Formation energy: calculated and measured

rhombohedral Bi2Se3 (R-3m). Measurements give -33.45 kcal/mol, or -0.2901 eV/atom (formation enthalpy, 298 K, thermochemical measurement) and -140.2 kJ/mol, or -0.2906 eV/atom (formation enthalpy, 298 K). Calculations give -0.431 eV/atom with r²SCAN, -0.369 eV/atom with vdW-DF2 and -0.364 eV/atom with LDA.

berlinite (AlPO4). In the lab it is -1692 kJ/mol, or -2.9227 eV/atom (formation enthalpy, berlinite, 298 K). Calculations give -2.727 eV/atom with PBEsol, -2.592 eV/atom with PBE+D3(BJ) and -2.888 eV/atom with r²SCAN+rVV10.

rock-salt VN (Fm-3m). Experiment gives -217.2 kJ/mol, or -1.126 eV/atom (formation enthalpy, 298 K) and -218 kJ/mol, or -1.13 eV/atom (formation enthalpy, face centred cubic). Calculations give -1.421 eV/atom with LDA, -1.201 eV/atom with PBEsol and -1.223 eV/atom with r²SCAN.

β-NaN3. Experiment gives 21.25 kJ/mol, or 0.05506 eV/atom (formation enthalpy, 298 K) and 5.1 kcal/mol, or 0.0553 eV/atom (formation enthalpy). Calculations give -0.129 eV/atom with r²SCAN, -0.074 eV/atom with PBE and -0.177 eV/atom with PBEsol.